AM05 run on YCuSi (P4/nmm, no. 129) finished: calculated energy gap = 0.0 eV
BEEF-vdW run on V3Nb2 (R-3m, no. 166) finished: calculated energy gap = 0.0 eV
HSE06 run on ZrNb2Si2C5 (P3m1, no. 156) finished: calculated energy gap = 0.0 eV
HSE06 run on Cd3PbS3Se (P4/mmm, no. 123) finished: calculated energy gap = 0.0 eV
HSE06 run on GaSbSe (Cm, no. 8) finished: calculated energy gap = 1.8 eV
LDA run on Cu5Al4 (I4/mmm, no. 139), uniaxial ε_[100] = -3%, ε⊥ = 0 finished: calculated energy gap = 0.0 eV
PBEsol run on VCu8 (I4/mmm, no. 139), +1.5% [001] uniaxial strain (remark: not the ground state) finished: calculated energy gap = 0.0 eV
r2SCAN run on CaIn2SiO6 (Cc, no. 9), -1.2% biaxial strain parallel to (001) finished: calculated energy gap = 2.8 eV